Computed values

Crystal & System & Theory & Remark & Core-level Cl 2p3/2 binding-energy shift (relative to Cl bonded to Sn in gaseous SnCl4) [eV] \\
\hline
hydroxylated monoclinic HfO2 (-111) facet with 2.3 terminal OH and 2.3 μ-OH groups per nm² & Cl atom (bonded to Sn; one of 2 alike) of intact adsorbed SnCl4, adsorbate coverage of 0.76 per nm² & PBEsol ΔSCF on r2SCAN+rVV10 geometries & not checked against measurements; a bond of the surface opens & -2.36 \\